Compound & Space group & System & experimental value & Theory & Remark & Result \\
\hline
Rh$_{2}$Ni$_{12}$CuAg & Cmmm & - & - & SevenNet-0 (machine-learned potential) & - & formation energy from the elements 0.10 eV/atom \\
RbIBr$_{2}$ & R$\bar{3}$m & +2.4% strain applied along the [0001] axis & - & MS1 & doubtful & harmonic mean of the directional hole effective masses 2.473 m_0 \\
Hf$_{2}$ZrCo & Cmc2$_{1}$ & -0.8% strain applied along the [100] axis & - & r2SCAN meta-GGA & - & cell volume per atom 19.2 Å³/atom \\
Sr$_{4}$CrFeO$_{6}$ & C2/m & +1.6% strain applied along the [001] axis & - & GGA-PBEsol & - & magnetic moment per atom 0.09 μB per atom \\
CrAg$_{3}$Se$_{4}$ & P$\bar{4}$3m & - & - & GGA-PBEsol & - & magnetic moment per atom 0.14 μB per atom \\
SrMg3SnN4 & Cm & - & - & PET-OMat-S (machine-learned potential) & - & Hill-averaged shear modulus G$_{H}$ 45.53 GPa; Young's modulus (Voigt–Reuss–Hill average) 117.6 GPa; Poisson's ratio from the Hill-averaged bulk and shear moduli 0.292; aggregate compressional wave velocity V$_{P}$ 6.030 km s⁻¹; shear sound speed (polycrystalline) 3.270 km s⁻¹; Debye temperature from elastic wave velocities 445.2 K \\
K2MnGeF6 & R-3 & +2% biaxial strain in the (0001) plane, other dimensions held & - & HSE06 hybrid DFT & - & average nearest-neighbor distance ⟨d$_{NN}$⟩ 2.288 angstrom; shortest F–X distance (X in the first shell) 2.144 angstrom; longest center-to-vertex distance in the F coordination polyhedron 2.256 angstrom \\
LaPdZn & Pnma & - & - & r2SCAN meta-GGA & - & cell volume per atom 21.5 Å³/atom \\
Si2GeSn & Pmm2 & +3% biaxial strain in the (001) plane & - & GFN1-xTB (tight binding) & - & cell volume per atom 25.2 Å³/atom \\
Cu$_{3}$PSSe$_{3}$ & Cm & - & - & HSE06 hybrid DFT & - & formation energy from the elements -0.30 eV/atom \\
Ti$_{4}$SnSiC$_{2}$ & P$\bar{6}$m2 & -0.5% strain applied along the [11$\bar{2}$0] axis & - & MACE-MPA-0 (machine-learned potential) & - & cell volume per atom 13.9 Å³/atom \\
MgVI$_{4}$ & P2/m & - & - & r²SCAN+rVV10 & doubtful: it includes the strain energy of another functional's geometry & formation energy from the elements -1.29 eV/atom \\
RuPt2NiAl4 & Cmmm & - & - & WC & - & electronic density of states near the Fermi level (within about 0.2 eV) 0.339 states/eV per atom \\
W3MoO12 & Pmmm & +1.6% biaxial strain in the (010) plane & - & HSE06@PBE & - & calculated bandgap energy 1.90 eV \\
Sn$_{2}$LaTaO$_{6}$ & R$\bar{3}$ & - & - & HSE06 hybrid DFT & - & elastic constant C$_{33}$ 96.17 GPa; elastic constant C$_{44}$ 53.68 GPa; Poisson's ratio from the Hill-averaged bulk and shear moduli 0.296; aggregate compressional wave velocity V$_{P}$ 3.863 km s⁻¹; shear sound speed (polycrystalline) 2.079 km s⁻¹; Debye temperature from elastic wave velocities 277.6 K \\
YF$_{3}$ & P6$_{3}$/mmc & - & - & GGA-PBEsol & - & electron effective mass m* 2.25 m_0 \\
Ca2NbN3 & C2/c & -2% biaxial strain in the (010) plane & - & r2SCAN meta-GGA & - & longest center-to-vertex distance in the Nb coordination polyhedron 2.011 angstrom; relative change in the (010) interplanar spacing 1.329 % \\
BaCo$_{3}$O$_{4}$ & Cmmm & - & - & PET-OMat-S (machine-learned potential) & - & incompressibility 61 GPa \\
ScIr$_{2}$Al & Fm$\bar{3}$m & - & - & DFT-LDA & - & calculated bandgap energy 0.00 eV \\
bcc Mo & - & +2.4% strain applied along the [001] axis & unstrained Mo (Im-3m): band gap 0 eV (a metal, no gap) & WC & - & calculated bandgap energy 0.00 eV \\
HfInSe$_{2}$ & R$\bar{3}$m & - & - & r2SCAN meta-GGA & - & formation energy from the elements -1.09 eV/atom \\
Ca$_{2}$MgNi$_{4}$Al$_{3}$ & P$\bar{4}$m2 & +1.6% strain applied along the [001] axis & - & SCAN & doubtful & electronic density of states near the Fermi level (within about 0.2 eV) 0.581 states/eV per atom \\
PbRuO$_{3}$ & P2$_{1}$/m & under an applied pressure of 4 GPa & - & r²SCAN+D3(BJ) & - & cell volume per atom 12.6 Å³/atom \\
Ag8Cu & P-3m1 & - & - & EAM (force field) & - & lowest zone-centre optic mode frequency (negative when imaginary) 24.91 cm⁻¹ \\